monoclinic Cs₃CoFeO₅ [Pm, monoclinic]
functional: PBE+U
theoretical density: 4.35 g/cm3

hexagonal ThMgCo₄ [P6₃mc, hexagonal]
functional: r²SCAN
largest local moment: 1.67 μB
μ_0M: 0.69 T
absolute spin polarisation at the Fermi level: 32 %
FM stabilisation energy against the most favourable competing order: 15 meV per magnetic atom